Compound; Symmetry; System; Functional; Remark; Calculated band gap [eV]; expt.
ordered W₀.₅Mo₀.₅S₁.₅Se₀.₅; -; nanosheet; GFN1-xTB (tight binding); -; 1.71; -
ordered In₀.₇₅Ga₀.₂₅Se; Pm; nanosheet, thickness of 2 layers; rev-vdW-DF2; -; 0.90; -
VNbB; I4/mmm; -; HSE06 hybrid DFT; -; 0.00; -
ordered Ca₃Sn₀.₅Si₀.₅O; I4/mmm; -; PBE0; -; 0.90; -
Au₃Pt; -; (11-20) surface slab, parent-cubic {110} orientation, thickness of about 7 Å, with replacement of the outermost gold by lithium; r2SCAN meta-GGA; -; 0.00; -
MoSeTe; Pnnm; sheet, 1 layer; HSE06+D3; -; 1.84; -
Cu₆Co; R-3m; -; r2SCAN meta-GGA; -; 0.00; -
Mo₃RbSe₃; P6₃/m; (0001) facet, d_slab = 8.9 Å; r2SCAN meta-GGA; -; 0.35; -
ordered Cs₀.₅Rb₀.₅KPtTe₂; C2; -; AM05; -; 0.79; -
TiAg₂MgS₄; I-4; (100) facet, d_slab = 5.6 Å; HSE06 hybrid DFT; -; 2.88; -
CdAg₂SiS₃Te; Cm; (010) facet, d_slab = 3.9 Å; HSE06 hybrid DFT; -; 2.60; -
Mn₃N; P-6m2; (11-20) facet, d_slab = 6.4 Å; r2SCAN meta-GGA; doubtful; 0.00; -
ordered MoSSe₀.₅Te₀.₅; Pm; nanosheet, layer count 1; HSE06+D3(BJ); -; 1.83; -
Rb₂HOCl; P2₁/m; -; DFT (PBEsol); -; 3.59; -
ordered Ga₀.₆Al₀.₄P₀.₆Sb₀.₄; Imm2; (100) facet, d_slab = 4.0 Å; HSE06 hybrid DFT; -; 2.29; -
NiIr₂Sc₃; P4/mmm; (101) facet, d_slab = 12.0 Å; WC; -; 0.00; -
ordered TaNbSe₁.₅S₁.₅; Pm; -; HISS+SOC; -; 0.00; -
AlTe; C2/m; sheet, 2 layers; HSE06@PBE; -; 2.33; -
PtPdTc₂O₈; P-1; -; vdW-DF3-opt1; -; 0.00; -
SnO2; Pnma; -; DFT (PBEsol); -; 1.50; SnO2 (phase not stated): band gap 3.6 eV (bulk, approximate)
Au₂IrMg₃; P4/mmm; (110) facet, d_slab = 4.4 Å; DFT (PBEsol); -; 0.00; -
Sn₃Pd₂RhY₃; P-62m; (10-10) facet, d_slab = 13.0 Å; r2SCAN+SOC; -; 0.00; -
SrZn; Pnma; (001) surface, 9.3 Å film; r2SCAN+D3(BJ)-ATM; -; 0.00; -
Ir₂MoTi₃; Cmmm; (100) facet, d_slab = 8.7 Å; DFT-LDA; -; 0.00; -
Ga₅NiSc₆; Cmmm; (010) facet, d_slab = 13.9 Å; DFT-LDA; -; 0.00; -
Li₂SeI₆; R-3; nanosheet, thickness of 3 layers; HSE06+D3; -; 2.55; -
CrSc₂C₂; C2/m; -; HSE03; -; 0.00; -
RhCr; P4/mmm; -; HSE06 hybrid DFT; -; 0.00; -
Al₂Sr₃Ge₂; Immm; (010) facet, d_slab = 4.8 Å; r2SCAN meta-GGA; -; 0.00; -
Ni₃Pd₂Co₂; Imm2; (100) facet, d_slab = 6.4 Å; r2SCAN meta-GGA; -; 0.00; -
NaK₂BP₂; C2/m; -; DD-r2SCANH; -; 3.29; -
La₄AsTe₃; R-3m; (10-10) facet, d_slab = 3.8 Å; SG4; -; 0.00; -